(10-10) surface of GaN, capped with one OH per top-layer Ga and one H per top-layer N, in which 1.0 OH per nm² have been replaced by F, simulation cell with a 0.99 nm² cross-section parallel to the surface by r²SCAN+rVV10 -> mean QTAIM (Bader) atomic charge of added F bonded to 1 Ga -0.77 e, mean F-Ga bond length for added F bonded to 1 Ga 1.790 Å